DFT results

Within WC, Ru2Al3Ga in C2 (remark: doubtful: it includes the strain energy of another functional's geometry) is found to have an energy of mixing from RuAl2 and RuGa2 in the Fddd structure of -7.735 meV/atom.